Within r²SCAN, a neutral N vacancy (next to 3 Al and 1 Sc) in Sc$_2$GaAl$_5$N$_8$ (No. 8) (supercell of 32 atoms) (remark: doubtful) is found to have a net spin moment of the cell of 0.125 μB and a largest spin moment on one atom of 0.017 μB. Within GGA-PBEsol, a neutral P-on-Ga antisite defect (site 3 of 6) in InGa$_6$P$_3$Sb$_4$ (No. 8) (supercell of 42 atoms) (remark: doubtful: the moment doesn't fit the electron count, so bands are partly filled on this k-mesh) is found to have a net spin moment of the cell of 0.694 μB and a largest spin moment on one atom of 0.067 μB. Na replacing Co in L12 TaCo$_3$ (1 of 24 replaced) was studied in GGA-PBEsol (remark: doubtful), where its net spin moment of the cell equals 1.298 μB. The v_B (q = 0) defect in CuB2SnO6 (No. 2) (30-atom host supercell) was studied in vdW-DF-cx, where its net spin moment of the cell equals 2 μB and its largest spin moment on one atom equals 0.768 μB. Within r²SCAN, As replacing Si (site 2 of 3) in SnGe$_{12}$Si$_3$ (No. 156) (1 of 9 replaced) (remark: doubtful) is found to have a net spin moment of the cell of 0.359 μB and a largest spin moment on one atom of 0.029 μB. Ge replacing Al (site 2 of 2) in defect chalcopyrite HgAl$_2$S$_4$ (1 of 16 replaced) was studied in optPBE-vdW, where its net spin moment of the cell equals 0.993 μB and its largest spin moment on one atom equals 0.179 μB. Within GGA-PBEsol, Ga substituting for Ni in Rb2CaNiF6 (Fm-3m) (1 in 4) is found to have a net spin moment of the cell of 5 μB and a largest spin moment on one atom of 1.470 μB. Within r2SCAN+rVV10, Pb replacing Al (4-fold site) in Al$_4$TiO$_8$ (No. 12) (1 of 12 replaced) is found to have a net spin moment of the cell of 1 μB and a largest spin moment on one atom of 0.154 μB. Within GGA-PBEsol, a neutral F vacancy in KBrF$_4$ (No. 140) (supercell of 24 atoms) is found to have a net spin moment of the cell of 1 μB and a largest spin moment on one atom of 0.331 μB. Ti replacing In (next to 3 As and 1 P) in In$_4$Ga$_3$P$_3$As$_4$ (No. 8) (1 of 12 replaced) was studied in GGA-PBEsol (remark: doubtful: the moment doesn't fit the electron count, so bands are partly filled on this k-mesh), where its net spin moment of the cell equals 0.778 μB and its largest spin moment on one atom equals 0.537 μB. Pb replacing Al (site 4 of 4) in Al$_3$P$_2$As (No. 115) (1 of 24 replaced) was studied in HSE06 (remark: doubtful), where its net spin moment of the cell equals 0.500 μB and its largest spin moment on one atom equals 0.065 μB. Within GGA-PBEsol, Sn substituting for Sb in ScSbO4 (I41md) (1 in 4) (remark: doubtful) is found to have a net spin moment of the cell of 0.482 μB and a largest spin moment on one atom of 0.088 μB. Sr replacing Rb in RbCuO (No. 139) (1 of 12 replaced) was studied in WC (remark: doubtful), where its net spin moment of the cell equals 0.121 μB and its largest spin moment on one atom equals 0.017 μB. A neutral Cu vacancy in CsNa$_2$CuO$_2$ (No. 139) (supercell of 30 atoms) was studied in r²SCAN, where its net spin moment of the cell equals 1 μB and its largest spin moment on one atom equals 0.142 μB. C substituting for S (site 1 of 3) in AgCu2PS4 (Pmn21) (1 in 16) was studied in r²SCAN, where its net spin moment of the cell equals 1.994 μB and its largest spin moment on one atom equals 0.417 μB. Zn replacing Ge in GeS$_2$ (No. 122) (1 of 10 replaced) was studied in r²SCAN, where its net spin moment of the cell equals 2 μB and its largest spin moment on one atom equals 0.241 μB. A neutral Ni-on-Ta antisite defect in TaNi$_5$ (No. 216) (supercell of 24 atoms) was studied in GGA-PBEsol (remark: doubtful), where its net spin moment of the cell equals 0.554 μB and its largest spin moment on one atom equals 0.176 μB. A neutral Ga vacancy (site 2 of 2) in CsGaSe$_2$ (No. 5) (supercell of 32 atoms) was studied in GGA-PBEsol, where its net spin moment of the cell equals 1 μB and its largest spin moment on one atom equals 0.142 μB. Within r2SCAN-L, a neutral V-on-Sb antisite in SbVO4 (I41md) (24-atom cell) is found to have a net spin moment of the cell of 8 μB and a largest spin moment on one atom of 1.713 μB. Ag replacing Cd in CdCrF$_6$ (No. 148) (1 of 4 replaced) was studied in LDA+U, where its net spin moment of the cell equals 7 μB and its largest spin moment on one atom equals 1.909 μB. Within GGA-PBEsol, Ag replacing vanadium in TaVO$_5$ (No. 62) (1 of 4 replaced) is found to have a net spin moment of the cell of 2 μB and a largest spin moment on one atom of 0.432 μB. Ta replacing Hf in BaHfN$_2$ (No. 129) (1 of 8 replaced) was studied in LDA (remark: doubtful), where its net spin moment of the cell equals 0.322 μB and its largest spin moment on one atom equals 0.057 μB. Within r²SCAN, P substituting for O (6-fold site) in Ca6SnO8 (Fm-3m) (1 in 16) is found to have a net spin moment of the cell of 0.999 μB and a largest spin moment on one atom of 0.336 μB. Within rVV10, a neutral Te vacancy (site 2 of 4) in RbSc$_5$Te$_8$ (No. 12) (supercell of 28 atoms) (remark: doubtful: the moment doesn't fit the electron count, so bands are partly filled on this k-mesh) is found to have a net spin moment of the cell of 1.201 μB and a largest spin moment on one atom of 0.126 μB.